Calculated properties

formula  system  functional  remark  ν_imag of F, frozen host, lowest of three modes [cm^-1]  F vibrational frequency (host atoms fixed, middle of three modes) [cm^-1]  highest of the three normal-mode frequencies of fluorine in a rigid host [cm^-1]
an extra F atom in amorphous Cu50Ta50  in one cell, at the highest saddle of the easiest endless path, with nearby atoms Cu 2.05, Ta 2.06, Cu 2.38 Å away  r2SCAN  a learned potential made the glass  119  196  398